| Compound | Symmetry | Case | Method | Remark | Surface energy [J/m²] |
|---|---|---|---|---|---|
| WPd5Cu4 | P4/mmm | (101) surface, 11.0 Å film | SOGGA | doubtful: it includes the strain energy of another functional's geometry | 2.27 |